Simulation summary

HfZrO4 in P21, No. 4, Bi(Zr), ordered alloy; G0W0@r2SCAN + r2SCAN relaxation energies (remark: spin-orbit coupling matters here, and is left out; the host's gap may be too narrow; not converged with the cell's size; not checked against measurements); transition level above valence band (+1/-1): 1.86 eV
Al2SiO5 in the amorphous state, reaction Si-O + NH3 → Si-NH2 + H-O of one molecule with one Si-O bond, one site chosen for a low-lying TS, bond length 1.57 Å, attacked Si neighbors: 4 O, leaving O neighbors: 1 Si + 1 Al, Si–O–Al angle: 147°; r2SCAN+rVV10 (remark: barely checked against measurements; a learned potential made the glass; other bonds change too; probably about 0.2 eV too low, to judge by coupled cluster on molecules; the search is unsure in glasses with a metal; the attacked bond doesn't fully break); transition-state energy (relative to the free gas and the empty glass): 0.63 eV